Task: estimate the r2SCAN+rVV10 result for TaCl₅ on a distorted clean cubic TaN(100) surface (non-dissociative adsorption, θ = 0.65 nm⁻²) (remark: the thin slab distorts; the surface is metastable, as it has a lower form).
Answer: shortest bond from adsorbate Ta to surface Ta 2.83 Å, shortest bond from adsorbate Cl to surface Ta 2.44 Å, shortest bond from adsorbate Ta to surface N 2.22 Å and largest change in Ta-Cl bond length on adsorption 0.244 Å

Task: estimate the rev-vdW-DF2 result for Ta(CO)₂(ads) on Al₃Ta(110) with Al termination.
Answer: shortest bond from adsorbate Ta to surface Ta 2.61 Å, shortest bond from adsorbate Ta to surface Al 2.76 Å, Ta-C bond length within the adsorbate 2.10 Å and C-O bond length within the adsorbate 1.17 Å